Simulation summary

a-Al2O3 with OH coverage of 7.2 nm⁻², N atom (bonded to C and N, and to Al of the surface) of intact adsorbed 1,2,4-triazole, adsorption density 0.90 nm⁻² / r2SCAN+rVV10 (remark: one small patch, and a learned potential made the glass; the surface is metastable, as it has a lower form) / bonded N–C distance: 1.33 Å / bond length d(N-N): 1.35 Å / N(adsorbate)-Al(surface) bond distance: 2.02 Å / z coordinate relative to the highest non-hydrogen atom of the slab without adsorbate: 0.0 Å
bare NiAl(110), N atom (bonded to 2 C, and to Al of the surface) of intact adsorbed pyridine, coverage 1.08 per nm² / r2SCAN+rVV10 / bonded N–C distance: 1.34 Å / N(adsorbate)-Al(surface) bond distance: 2.08 Å / z coordinate relative to the highest non-hydrogen atom of the slab without adsorbate: 2.3 Å
bare amorphous InGaZnO4, N atom (bonded to 2 C and Ti; one of 2 alike) of intact adsorbed Ti(NMe2)4, coverage 0.86 per nm² / r2SCAN+rVV10 (remark: one small patch, and a learned potential made the glass; at best metastable, as a reacted form is lower) / bonded N–C distance: 1.45 Å / bonded N–Ti distance: 1.93 Å / z coordinate relative to the highest non-hydrogen atom of the slab without adsorbate: 1.8 Å
Ge(100)-(2×1), with one H on each dimer atom, N atom (in C6H18HfN3; bonded to 2 C and Hf; one of 3 alike) of the adsorbed product of the step Ge-H* + Hf(NMe2)4 → Ge-Hf(NMe2)3* + HNMe2, coverage 0.78 per nm² / r2SCAN+rVV10 (remark: the product may have lower forms) / bonded N–C distance: 1.45 Å / bonded N–Hf distance: 2.00 Å / z coordinate relative to the highest non-hydrogen atom of the slab without adsorbate: 3.5 Å